Computed values

[r2SCAN with HSE06 band edges] ordered Hf0.5Zr0.5O2 [P21], Sb_Hf center, ordered alloy (remark: this method missed its lab check): highest stable charge = 1 e, lowest stable charge = -1 e
[r2SCAN with HSE06 band edges] 3C-carborundum, Y_C center (remark: this method missed its lab check): highest stable charge = 4 e, lowest stable charge = 0.00 e
[HSE06 hybrid DFT] B-diniobium pentoxide [C2/c], Al_Nb center (remark: a further charge may be stable): highest stable charge = 0.00 e, lowest stable charge = -2 e
[r2SCAN with HSE06 band edges] Si2CN4 [Aea2], P on C's site (remark: a further charge may be stable; this method missed its lab check): highest stable charge = 1 e, lowest stable charge = -1 e
[r2SCAN with HSE06 band edges] c-elemental silicon, Na_Si center: highest stable charge = 1 e, lowest stable charge = -1 e
[HSE06 hybrid DFT] rutile tin(IV) oxide, Sb_Sn center (remark: a further charge may be stable; this method missed its lab check): highest stable charge = 1 e, lowest stable charge = 0.00 e
[DD-RSH-CAM] ordered In0.125Al0.875N [Cm], Na_i center, ordered alloy (remark: a lower state may be missing; this method missed its lab check): highest stable charge = 1 e, lowest stable charge = 0.00 e
[r2SCAN with HSE06 band edges] zinc-blende GeSi [F-43m], Ir on Si's site: highest stable charge = 1 e, lowest stable charge = -1 e
[r2SCAN with HSE06 band edges] anatase titanium(IV) oxide [I41/amd], P_O center (remark: a further charge may be stable; this method missed its lab check): highest stable charge = 7 e
[DD-RSH-CAM] B1 magnesium monoxide, Ar_i center (remark: the carriers may be the host's own; a lower state may be missing; a charge may not be stable; the guest may have taken a host atom's site; a further charge may be stable; this method missed its lab check): highest stable charge = 3 e
[DD-RSH-CAM] ZnTe [F-43m], Ta on Zn's site: highest stable charge = 2 e
[DD-RSH-CAM] diamond-cubic germanium, Cu_i center (remark: a lower state may be missing; this method missed its lab check): highest stable charge = 1 e, lowest stable charge = 0.00 e
[DD-RSH-CAM] CuAu-ordered GaAlAs2 [P-4m2], interstitial Mo, an ordered alloy (remark: a lower state may be missing; this method missed its lab check): highest stable charge = 2 e, lowest stable charge = 0.00 e
[DD-RSH-CAM] α-gallium sesquioxide, As_i center (remark: a lower state may be missing; the guest may have taken a host atom's site; a further charge may be stable; this method missed its lab check): highest stable charge = 5 e
[HSE06 hybrid DFT] 2H-tungsten(IV) selenide, Br_Se center (remark: a further charge may be stable; this method missed its lab check): highest stable charge = 1 e, lowest stable charge = 0.00 e
[r2SCAN with HSE06 band edges] rhombohedral barium metatitanate, Al_i center (remark: a lower state may be missing; a further charge may be stable): highest stable charge = 3 e, lowest stable charge = 1 e
[r2SCAN with HSE06 band edges] zinc-blende boron monoarsenide, Li_i center (remark: a lower state may be missing): highest stable charge = 1 e, lowest stable charge = 0.00 e
[DD-RSH-CAM] dizinc stannate (Zn2SnO4) [P4122], Bi_Sn center (remark: a further charge may be stable; this method missed its lab check): highest stable charge = 1 e, lowest stable charge = -1 e
[DD-RSH-CAM] Al7BN8 [Cm], Sb_Al center, ordered alloy, Wyckoff position 4b, coordinated by 4 N at an average distance of 1.90 Å: highest stable charge = 2 e
[HSE06 hybrid DFT] C40 moly disilicide, Ag_i center (remark: a charge may not be stable; a lower state may be missing; a further charge may be stable; this method missed its lab check): highest stable charge = 1 e, lowest stable charge = -1 e
[DD-RSH-CAM] alpha-Al2O3 [R-3c], interstitial Cu (remark: a further charge may be stable; a lower state may be missing; the carriers may be the host's own; this method missed its lab check): highest stable charge = 3 e, lowest stable charge = -1 e
[DD-RSH-CAM] β-trisilicon tetranitride, Mn_Si center (remark: a charge may not be stable; the carriers may be the host's own; this method missed its lab check): highest stable charge = 3 e
[HSE06 hybrid DFT] ordered Ge0.25Si0.75 [P-4m2], Al_Si center, ordered alloy, 2g site coordinated by 2 Si and 2 Ge, mean distance 2.38 Å (remark: this method missed its lab check): highest stable charge = 0.00 e, lowest stable charge = -1 e
[r2SCAN+rVV10 with HSE06 band edges] GeAsSe [Pnna], Cl_i center (remark: a lower state may be missing; a further charge may be stable): highest stable charge = 1 e, lowest stable charge = -1 e
[r2SCAN+rVV10 with HSE06 band edges] cristobalite-like GeSe2 [I-42d], interstitial B (remark: a lower state may be missing; the guest may have taken a host atom's site): highest stable charge = 2 e
[DD-RSH-CAM] ordered Ga0.125Al0.875N [Cm], Cl_i center, ordered alloy (remark: a lower state may be missing; this method missed its lab check): highest stable charge = 1 e, lowest stable charge = -1 e
[r2SCAN+rVV10 with HSE06 band edges] rhombohedral moly disulfide, H_i center (remark: a lower state may be missing; not checked against measurements): highest stable charge = 1 e, lowest stable charge = -1 e
[DD-RSH-CAM] rutile GeO2 [P42/mnm], H on O's site (remark: a lower state may be missing; a charge may not be stable; a further charge may be stable; this method missed its lab check): highest stable charge = 1 e, lowest stable charge = -1 e
[HSE06 hybrid DFT] indium monoantimonide-I, Hf_In center (remark: this method missed its lab check): highest stable charge = 1 e, lowest stable charge = 0.00 e
[r2SCAN+rVV10 with HSE06 band edges] ordered GeSe0.75S0.25 [P-1], Al_Ge center, ordered alloy, Wyckoff 2i, site coordination 1 S + 2 Se, d_avg = 2.53 Å (remark: this method missed its lab check): highest stable charge = 1 e, lowest stable charge = -1 e
[DD-RSH-CAM] monoclinic hafnium(IV) oxide [P21/c], Fe_i center (remark: a lower state may be missing; the carriers may be the host's own; a charge may not be stable; a further charge may be stable; this method missed its lab check): highest stable charge = 4 e
[r2SCAN with HSE06 band edges] bixbyite diindium trioxide [Ia-3], Cl_O center (remark: a further charge may be stable; this method missed its lab check): highest stable charge = 1 e, lowest stable charge = 0.00 e